Simulation summary

Nb2MoGe2 (space group P4/mbm) | r²SCAN | electronic density of states near the Fermi level (within about 0.4 eV) 0.605 states/eV per atom | Hill shear modulus 104.1 GPa | Young's modulus (Voigt–Reuss–Hill average) 265.6 GPa | C11 329.1 GPa | C12 148.7 GPa | C13 139.0 GPa
Mn2AlB2 (space group P4/mbm) | GGA-PBEsol | lattice parameter along the a axis 5.554 Å | unit-cell edge length c 2.796 Å
V2Ru3Fe3 (space group R3m), Cu substituting for Fe (next to 1 Fe, 7 Ru and 6 V), 1 in 12 | GGA-PBEsol | substitution energy E_sub 0.2 eV
Ca2Zn2Bi3 (space group P-1), Pb substituting for Bi (next to 1 Bi, 6 Ca and 1 Zn), 1 in 12 | N12 | electronic density of states near the Fermi level (within about 0.4 eV) 0.203 states/eV per atom
spinel GeCu2O4 (space group I41/amd), P substituting for O, 1 in 16 | r²SCAN (remark: doubtful: the moment doesn't fit the electron count, so bands are partly filled on this k-mesh) | total magnetic moment per cell 0.875 Bohr magnetons | maximum local spin moment 0.676 Bohr magnetons
BaAg2GeS4 (space group I222) | r²SCAN+SOC | calculated largest energy gap near the Fermi level 1.070 eV | calculated highest occupied to lowest unoccupied eigenvalue gap 1.070 eV [measured: BaAg2GeS4 (tetragonal, I-42m): band gap = 2.12 eV]
V3Mo(110) surface (space group Cmcm), d_slab = 14.6 Å | HSEsol (remark: doubtful: it includes the strain energy of another functional's geometry) | surface energy per unit area 3.2 J m-2
BaGa3Si (space group I4mm), neutral Ga-site vacancy (V_Ga) (5-fold site), supercell size: 45 atoms | r²SCAN | electronic density of states near the Fermi level (within about 0.4 eV) 0.259 states/eV per atom
Ta5Mo4(110) surface (space group I4/mmm), d_slab = 6.8 Å | r²SCAN+SOC (remark: doubtful: it includes the strain energy of another functional's geometry) | surface energy per unit area 2.9 J m-2
GaAl2Sb3 (space group Cc) | GGA-PBEsol | calculated largest energy gap near the Fermi level 0.876 eV | calculated highest occupied to lowest unoccupied eigenvalue gap 0.876 eV
InSb3S2Te4 (space group P1), 2D form, 1-layer | HSE06+D3(BJ) | valence band maximum below the vacuum level 5.8 eV
MgNi2In4(10-11) surface (space group R-3m), d_slab = 11.1 Å | HSE | calculated Eg 0.0 eV